First-principles data

InGaZnO₄ (amorphous, quench rate = 270 K/ps), H atom (neighbours Zn at 1.64 Å (which has 3 O), Zn at 1.79 Å (4 O); nearest O at 2.58 and 2.74 Å) at interstitial H (charge -1; as H on metal; nearest metals Zn at 1.6 Å, Zn at 1.8 Å, In at 2.7 Å, Zn at 3.2 Å and Zn at 3.6 Å) | r2SCAN (remark: such values missed their lab check, which had only other elements; a learned potential made the glass; the structure isn't a minimum in HSE06; usually not the lowest form at this charge) | quadrupolar coupling C_Q(²H): 0.062 MHz | η (EFG): 0.42